compound & space group & case & method & remark & result \\
\hline
Ti$_3$Pd$_4$ & I4/mmm & - & PET-OMAD-S (machine-learned potential) & without LO-TO splitting & highest Γ-point phonon frequency 269 cm⁻¹ \\
RbCl$_2$F & Cm & Br-for-F substitution (Br$_{\mathrm{F}}$), 1-in-9 replacement & DFT (r2SCAN) & - & substitution energy 1.65 eV \\
La$_3$YGa$_4$ & P4/mmm & neutral La antisite on the Y site (La$_{\mathrm{Y}}$), relative to the pure elements, supercell of 32 atoms & DFT (r2SCAN) & - & formation enthalpy 0.14 eV \\
In7GaTe8 & C2 & neutral Te vacancy (site 4 of 4), 32-atom cell & DFT (PBEsol) & - & theoretical occupied-unoccupied gap 0.000 eV \\
ZrPdSi & Pnma & neutral Pd antisite on the Zr site (Pd$_{\mathrm{Zr}}$), relative to the pure elements, supercell of 24 atoms & DFT (LDA) & - & formation enthalpy 2.23 eV \\
Li$_2$HfBr$_6$ & P$\bar{3}$1m & isolated sheet, 2-layer slab & rev-vdW-DF2 & - & E$_{vac}$ − E$_{VBM}$ 7.36 eV \\
Nb$_3$Al$_8$(100) & C2/m & thickness t = 13.8 Å & PET-OMAD-S (machine-learned potential) & - & surface formation energy 2.07 J/m2 \\
zinc gallate spinel & - & Ti-for-Zn substitution (Ti$_{\mathrm{Zn}}$), 25% Ti substitution & DFT (LDA) & doubtful: the moment doesn't fit the electron count, so bands are partly filled on this k-mesh & M$_{tot}$ per cell 1.533 μ_B; highest spin magnetic moment among all atomic sites 0.959 μ_B \\
PtCoNi$_2$B$_4$ & Pm & - & LAK & - & near-Fermi-level density of states (DOS, window half-width ≈ 0.4 eV) 0.431 states/eV per atom \\
Ca$_3$Mg$_4$Y$_2$(0001) & P$\bar{3}$m1 & thickness t = 10.2 Å & r2SCAN+SOC & doubtful: it includes the strain energy of another functional's geometry & surface formation energy 0.54 J/m2 \\
CaV2Ga4 & I4/mmm & (101) surface, 4.0 Å film & DFT (PBEsol) & - & near-Fermi-level density of states (DOS, window half-width ≈ 0.2 eV) 0.955 states/eV per atom \\
W2RuNi2Si4 & P3m1 & (11-20) surface, 5.9 Å film & DFT (r2SCAN) & - & avg. NN distance r$_{NN}$ 2.341 Å; film thickness t from the outermost nuclear positions 4.138 Å; minimum atomic pair distance r$_{min}$ 2.266 Å \\
Nb2V3W3 & Cmmm & - & DFT (r2SCAN) & - & average volume per atom 15.4 Å³ per atom \\
Cu3AsSe4 & I-42m & S substituting for Se, 1 in 16 & DFT (PBEsol) & - & near-Fermi-level density of states (DOS, window half-width ≈ 0.4 eV) 0.398 states/eV per atom \\
CaZn2Bi2 & P-3m1 & (10-11) surface, 10.4 Å film & DFT (r2SCAN) & - & E$_{vac}$ − E$_{VBM}$ 4.02 eV \\
WMoS$_2$SeTe & P3m1 & neutral Mo vacancy (V$_{\mathrm{Mo}}$) (next to 6 Te), relative to the pure elements, supercell of 36 atoms & optPBE-vdW & doubtful: it includes the strain energy of another functional's geometry & formation enthalpy 1.95 eV \\